WF₆ adsorbed on a bare RuO₂(110) slab, undissociated, 0.85 molecules/nm²
functional: rev-vdW-DF2
remark: partly dissociated, with a bond stretched by over 18%
shortest bond length between an W atom of the adsorbate and an O atom of the surface: 1.95 Å